r2SCAN+rVV10 gives open-framework Si (Si24) a formation energy of 0.1 eV per atom.

r2SCAN+rVV10 predicts that KLu2PS2 (R-3m) has a density of 5.73 g/cm³, an energy above competing phases of 39 meV/atom and a cohesive energy of 5.30 eV/atom.

r²SCAN gives stannite Cu2CoGeS4 a formation energy of -0.5 eV per atom.

r2SCAN+rVV10 predicts that Rb2NiP2 (Cmcm) has a density of 3.70 g/cm³, an energy above competing phases of -53 meV/atom and a cohesive energy of 3.30 eV/atom.

r²SCAN predicts that BaCdBi2 (I4/mmm) has a density of 8.07 g/cm³, an energy above competing phases of -13 meV/atom, a cohesive energy of 2.58 eV/atom and a states at Fermi level of 0.15 per eV per atom. Measurements on it find a density of 8.27 g/cm³ (SrZnBi2 type, single crystal, X-ray density, X-ray diffraction).

r2SCAN+rVV10 predicts that Li2HgSI2 (Cmc21) has a volume of 29 Å³ per atom.

r²SCAN predicts that ScGaS2 (R-3m) has a formation energy of -1.4 eV per atom.

GGA-PBE gives BaTm2O4 (P21/m) a density of 7.19 g/cm³ and an energy above competing phases of 28 meV/atom.

r²SCAN gives Mn3IrH (P-4m2) a formation energy of -0.2 eV per atom.

r2SCAN+U+rVV10 predicts that SrCrF4 (I4/mcm) has a density of 4.13 g/cm³ and an energy above competing phases of 2 meV/atom. Experiment gives SrCrF4 (I-4c2) a density of 4.07 g/cm³ (X-ray density, X-ray diffraction).

HSE predicts that FeOsCl8 (Immm) has a volume of 30 Å³ per atom.

r²SCAN predicts that Rb4NiO2I3 (P-1) has a calculated band gap of 0.8 eV.

GGA-PBEsol gives Li2CaSiO4 (I-42m) a net magnetic moment of 0.0 μB per atom.

r²SCAN gives UFeSi2 (Pbcm) a net magnetic moment of 0.0 μB per atom.

r²SCAN gives LiLuTi2O6 (R3) a volume of 11 Å³ per atom.

r2SCAN+U+rVV10 predicts that K3CoO3I (P63/m) has a volume of 23 Å³ per atom.

PBEsol+DMFT at 600 K, paramagnetic predicts that Mg3Ni4O8 (R-3m) (double counting: following, kelvin: 600) has a paramagnet's gap by DMFT of 1.3 eV, a paramagnet's largest lasting local moment along one axis by DMFT of 1.9 μB and a largest instantaneous local moment along one axis by DMFT of 1.91 μB.

GGA-PBE gives PrNiGe (I41md) a bulk modulus of 92 GPa.

r²SCAN gives LaBC5 (C2) a formation energy of -0.3 eV per atom.

r2SCAN+rVV10 gives elpasolite Cs2KScCl6 (Fm-3m) a density of 2.96 g/cm³, an energy above competing phases of -5 meV/atom and a cohesive energy of 3.94 eV/atom.

r²SCAN gives Ba2Eu(BO3)2 (Cm) a largest atomic moment of 6.77 μB, a magnetisation of 0.50 T and a lead of parallel spins over the best other order of 0.0 meV per magnetic atom.

r2SCAN+D4 gives BiTeBr (Pnma) a density of 6.75 g/cm³ and an energy above competing phases of 32 meV/atom. In the lab, BiTeBr (P3m1) shows a density of 6.65 g/cm³ (experimental density).

r2SCAN+U gives Na4FeO2Cl3 (P2/m) a density of 2.22 g/cm³ and an energy above competing phases of 157 meV/atom.

r2SCAN+rVV10 gives Cd2Mn5Fe2S10 (C2) a density of 3.74 g/cm³ and a cohesive energy of 4.04 eV/atom.